Simulation summary

Compound  System  Theory  Remark  e²qQ/h of ⁷³Ge [MHz]  EFG asymmetry parameter η  Atomic spin population (Voronoi partitioning) [electrons]  Ns↑ − Ns↓ in the atom's PAW sphere [electrons]  Site-projected net spin of p character (PAW sphere) [electrons]  d contribution to the site's PAW-sphere spin magnetisation [electrons]
quartz-type GeO2  H interstitial, charge 0, spin 1/2, about C1 symmetry, nucleus: Ge with 4 O at 1.73 to 1.75 Å, 3.21 Å from the atom with the most spin  HSE06  this charge is never the stable one  14.5  0.54  0.017  0.011  0.008  0.001